When CaY4Rh5 (P4/mmm) is calculated with PET-OMat-S (machine-learned potential), the volume per atom is 20 Å³ per atom. When MgLaNiAl (Cmc2_1) is calculated with SevenNet-l3i5 (machine-learned potential), the volume per atom is 21 Å³ per atom. We ran rev-vdW-DF2 on Sn2PtSe6 (R-3) and found that its volume per atom is 25 Å³ per atom. When Cu4Hg2SnGeS8 (Amm2) is calculated with DFT (r2SCAN), the volume per atom is 21 Å³ per atom. We ran DFT (r2SCAN) on CaYZn4 (Immm) and found that its volume per atom is 21 Å³ per atom. When V6AlFeN2 (Amm2) is calculated with DFT (r2SCAN), the volume per atom is 11 Å³ per atom. We ran hybrid DFT (HSE06) on SnHg3S4 (I-42m) and found that its volume per atom is 28 Å³ per atom. When V5InC2 (Immm) is calculated with r²SCAN+D3(BJ), the volume per atom is 12 Å³ per atom.